Computed values

crystal; symmetry; system; method; remark; result; experiment
alpha-bismuth(I) iodide; C2/m; Sn on the Bi site (site 2 of 4), 12.5% Sn; HSE06+D3(BJ); -; calculated HOMO-LUMO energy gap ΔEHL 0.000 eV; -
monoclinic CuAs3O8; C2/m; Ni on the Cu site, 1 in 4; GGA-PBEsol; doubtful: the moment doesn't fit the electron count, so bands are partly filled on this k-mesh; calculated HOMO-LUMO energy gap ΔEHL 0.000 eV; -
Ga6AlAs7; R3; neutral Ga vacancy (site 1 of 2), 42-atom cell; GGA-PBEsol; -; calculated HOMO-LUMO energy gap ΔEHL 0.000 eV; -
monoclinic Mn2Sn3O8; C2/m; N on the O site (next to 3 Sn), 1 in 16; HISS; -; "calculated HOMO-LUMO energy gap ΔEHL 1.467 eV; net μ_spin per cell 19 μ_B; largest atomic spin magnetic moment 4.365 μ_B"; -
Ta2Te2Se; -; sheet; HSE; -; calculated HOMO-LUMO energy gap ΔEHL 0.000 eV; -
413 MAX phase Ti4AlN3; -; P on the N site (site 2 of 2), 4.17% P; HSE; -; calculated HOMO-LUMO energy gap ΔEHL 0.000 eV; -
Cu2HgSnTe4; I-42m; Be substituting for Cu, 1 in 8; GGA-PBEsol; -; calculated HOMO-LUMO energy gap ΔEHL 0.000 eV; -
monoclinic AgCoF4; P2/m; Rh on the Co site, 1 in 4; HISS; -; "calculated HOMO-LUMO energy gap ΔEHL 2.254 eV; net μ_spin per cell 4 μ_B; largest atomic spin magnetic moment 3.298 μ_B"; -
Ti3Ni4Ge2Si2; C2/m; neutral Si vacancy, 33-atom cell; optB88-vdW; -; calculated HOMO-LUMO energy gap ΔEHL 0.000 eV; -
tetragonal RbK4CuO2Se; P4/mmm; Cs on the Rb site, 1 in 4; HSE; -; calculated HOMO-LUMO energy gap ΔEHL 2.602 eV; -
tetragonal MgCdHg2Se4; I-42m; -; LDA; -; calculated HOMO-LUMO energy gap ΔEHL 0.066 eV; -
monoclinic diarsenic tritelluride; -; Bi on the Te site (site 1 of 3), 16.7% Bi; rVV10; -; calculated HOMO-LUMO energy gap ΔEHL 0.000 eV; -
cubic platinum disulphide; Fd-3m; neutral Pt monovacancy, 24-atom cell; GGA-PBEsol; doubtful: the cell, or its vacuum, may be too small for this result; "calculated HOMO-LUMO energy gap ΔEHL 0.086 eV; calculated largest Eg near the Fermi energy 0.268 eV"; undoped PtS2 (P-3m1): band gap = 0.95 eV
cubic Fe3Sn7; Im-3m; -; r²SCAN+rVV10; -; calculated HOMO-LUMO energy gap ΔEHL 0.000 eV; -
rhombohedral zinc monoxide; R3m; N on the O site (site 3 of 4), 25% N; HSE; -; calculated HOMO-LUMO energy gap ΔEHL 0.000 eV; -
monoclinic Sn2Ge4SeTe5; Pm; Pb on the Ge site (next to 6 Te), 1 in 8; LDA; -; calculated HOMO-LUMO energy gap ΔEHL 0.153 eV; -